{"compound": "non-crystalline Si0.877N0.123:H (27 at.% H, density 2.093 g/cm³)", "method": "r²SCAN+rVV10", "remark": "a learned potential made the glass", "phonon heat capacity Cv(100 K) in the harmonic approximation [J/g·K]": 0.306, "phonon heat capacity Cv(150 K) in the harmonic approximation [J/g·K]": 0.481, "phonon heat capacity Cv(200 K) in the harmonic approximation [J/g·K]": 0.625, "phonon heat capacity Cv(250 K) in the harmonic approximation [J/g·K]": 0.738, "phonon heat capacity Cv(300 K) in the harmonic approximation [J/g·K]": 0.823, "phonon heat capacity Cv(400 K) in the harmonic approximation [J/g·K]": 0.940}
{"compound": "amorphous Fe83P10C7", "method": "r²SCAN", "remark": "a learned potential made the glass; some cells are partly ordered", "phonon heat capacity Cv(500 K) in the harmonic approximation [J/g·K]": 0.475, "phonon heat capacity Cv(600 K) in the harmonic approximation [J/g·K]": 0.481}